First-principles data

When Os on C's site in C (Fd-3m) (charge +1, spin 1/2, about D2d symmetry) is calculated with PBEsol on HSE06 geometries (remark: not a gapped ground state in this method), the spin population summed over all C atoms is 0.54 electrons and the spin population summed over all Os atoms is 0.46 electrons. When the gas-phase reaction Si(OCH3)3(CH2CH2CH3) + cyclo[NHSiH2NHSiH2] → Si(OCH3)2(CH2CH2CH3)(NHSiH2NHSiH2OCH3) (second reactant: a molecular model of a silazane ring of two Si; surface modeled: silicon nitride) is calculated with ωB97X-D3(BJ) (remark: a structure keeps a stray imaginary mode), the reaction entropy ΔS_r (298 K, 1 bar) is -168.6 J/(mol K) and the ΣZPE(products) − ΣZPE(reactants) is 6.3 kJ/mol. When SiF₄ adsorption on the Ru/Si-terminated CsCl-type RuSi(110) surface bearing 12.3 F per nm² (0.97 nm² surface supercell) is calculated with optB88-vdW//rev-vdW-DF2 (remark: the same calculation in rev-vdW-DF2 missed its lab check on clean surfaces; the surface itself rearranges; the layer rearranges into a lower form than its reference; an adsorbed state may be short-lived; the layer has a lower arrangement that the search missed; may include a further rebuilding of the surface), the surface binding energy of the adsorbate, E_b (negative if bound) is -0.51 eV and the change in adsorbate binding energy from the clean surface (positive = weakened, negative = strengthened) is -0.23 eV. We ran LAK on r²SCAN geometries on an O atom (bonded to 1 Ga and 2 Zn; to 2 Ga and 2 Zn without the defect; 3.69 Å from the defect) at interstitial H (charge +1; as a hydroxyl; nearest metals Ga at 2.3 Å, Ga at 2.3 Å, Zn at 2.4 Å, Ga at 2.7 Å and Zn at 3.0 Å) in gallium zinc oxide (amorphous, 1 Ga per 1 Zn) (remark: such values missed their lab check; a learned potential made the glass; includes a lasting rearrangement of the glass) and found that its ¹⁷O quadrupolar coupling constant C_Q is -3.99 MHz. When the reaction SiF₂(OH)(CH₃) + NH₂OH → CH₄ + SiF₂(OH)(ONH₂) in aqueous solution (undissociated species, c = 1 mol/L, pure H2O as implicit solvent only) is calculated with DLPNO-CCSD(T)/CBS//B3LYP-D4 plus ωB97M-V/SMD solvation (remark: checked against only a few measurements), the free energy of reaction ΔG_r (T = 25 °C) is -73.2 kJ/mol. We ran DFT-HSE06 on a Ge dangling bond (backed by three Ge) near the interface of Al2O3 on Ge(001) (0.7 Å into the Ge from interface 1, the upper (001) face of Ge against Al2O3, total charge 0, reaction: Ge• + NH3 → Ge-NH2 + H) (remark: one path at one site in one model; the bonds that change differ from those named; the released atom ends up bonded, not free; a carrier stays in the bands, so the reacting atoms have another charge; not checked against measurements) and found that its activation energy of the forward reaction is 1.31 eV, its reverse barrier is 1.68 eV and its ΔE_rxn is -0.37 eV. When a V_Si(H)_3 complex in the near-interface region of Si₃N₄ on Si(001) (1.2 Å from interface 1 on the Si side) is calculated with DFT-HSE06 (remark: one site in one model; this method missed its lab check), the a_iso (29Si, atom with the most spin, q = 0) is -220.2 MHz. We ran PBEsol ΔSCF on r²SCAN+rVV10 geometries on a surface Ga atom (bonded to 4 O, and to O of the adsorbate; 2.2 Å below the adsorbate-free surface's top heavy atom) beside the adsorbed product of the step O-HfCl3* + H2O → O-HfCl2(OH)* + HCl (earlier: HfCl4 binds at O-H and loses Cl as HCl) on am-InGaZnO₄ with a surface OH concentration of 6.9 per nm² (θ = 0.86 nm⁻²) (remark: its lab check passed, but had no case like this; one small patch, and a learned potential made the glass; the surface is metastable, as it has a lower form; its calibration, in a metal, may not carry over; the product may have lower forms) and found that its E_B(Ga 2p3/2) (adsorbate-free surface E_vac = 0, calibrated to one experimental line) is 1121.72 eV. When a vanadium atom occupying an Al lattice site in corundum (alumina) (charge 0, spin 1, about C3 symmetry, nucleus: Al with 6 O at 1.85 to 1.97 Å, 2.81 Å from the atom with the most spin, mean of 3 alike) is calculated with PBEsol on HSE06 geometries (remark: the isotropic part lacks core polarization), the ²⁷Al Fermi contact coupling A_iso is 3.89 MHz and the b(²⁷Al) = (A_∥ − A_iso)/2 is 0.86 MHz. When a Ga atom (bonded to 5 O; 3.24 Å from the defect) at an O vacancy holding two H (charge +2; as one H on metal and a hydroxyl; the missing O was bonded to 3 Ga; nearest metals Ga at 1.8 Å, Ga at 1.9 Å, Ga at 2.3 Å, Ga at 3.0 Å and Ga at 3.7 Å) in glassy Ga₂O₃ is calculated with DFT-r2SCAN (remark: not checked against measurements; a learned potential made the glass; without the cell's charged background, about 0.2 eV higher per unit of positive charge; with the core hole its sign may differ), the initial-state contribution to the Ga 1s binding energy shift from the average over Ga atoms in the defect-free film is 0.36 eV and the initial-state ΔBE(Ga 1s) vs. the same atom without the defect is -0.01 eV. When Mg on Al's site next to Y on Al's site in wurtzite AlN (P63mc) (charge +1, spin 1, about C1 symmetry) is calculated with r²SCAN on HSE06 geometries, the spin population summed over all Al atoms is 0.00 electrons, the spin population summed over all Mg atoms is 0.03 electrons, the spin population summed over all N atoms is 1.93 electrons and the spin population summed over all Y atoms is 0.05 electrons. We ran DFT-HSE06 on a Pb atom occupying a Si lattice site in low quartz (silica) (charge -1, spin 1/2, about C1 symmetry, nucleus: O with 1 Si at 1.58 Å and 1 Pb at 2.13 Å, 2.13 Å from the atom with the most spin) and found that its ¹⁷O hyperfine coupling (A_xx + A_yy + A_zz)/3 is -117 MHz, its anisotropic ¹⁷O hyperfine coupling constant b (A∥ = a + 2b) is -30.6 MHz, its spin density integrated over the atom's Voronoi cell is 0.185 electrons, its PAW-sphere s spin population of the atom is 0.014 electrons and its p-projected spin magnetization within the atom's PAW sphere is 0.156 electrons. When an O vacancy with added NH near the interface of amorphous SiO2 on amorphous InGaZnO4 (0.3 Å into the amorphous SiO2 from interface 1) is calculated with DFT-HSE06 (remark: one site in one model; the passivant doesn't stay bonded at the defect; this method missed its lab check), the a_iso (14N, atom with the most spin, q = +5) is 10.7 MHz. When MoI₄ adsorbed on Mo(110) with a precoverage of 7.1 CH₃ nm⁻² (1.12 nm² surface supercell) is calculated with r²SCAN+rVV10//rev-vdW-DF2 (remark: the same calculation in rev-vdW-DF2 missed its lab check on clean surfaces; the layer rearranges into a higher form than its reference, and a lower one may exist; an adsorbed state may be short-lived), the surface binding energy of the adsorbate, E_b (negative if bound) is -1.26 eV. We ran optB88-vdW//rev-vdW-DF2 on CH₃CH₂I(ad) → C₂H₅(ad) + I(ad) on EtCp/Rh(111) (EtCp precoverage 1.9 × 10¹⁴ cm⁻²) (1.57 nm² surface supercell) (remark: not checked against measurements) and found that its reaction energy for separately adsorbed reactants and products is -1.23 eV. When a Zn atom occupying a Si lattice site in zincblende Si₀.₅Ge₀.₅ (an ordered alloy, charge -1, spin 1/2, about Cs symmetry, nucleus: Ge with 4 Si at 2.40 to 2.41 Å, 3.89 Å from the atom with the most spin, mean of 2 alike) is calculated with DD-PBE0 on HSE06 geometries (remark: probably depends on the cell's size; the isotropic part lacks core polarization), the ⁷³Ge Fermi contact hyperfine interaction is -3.36 MHz and the b(⁷³Ge) (hyperfine tensor with A∥ = a + 2b) is -1.82 MHz.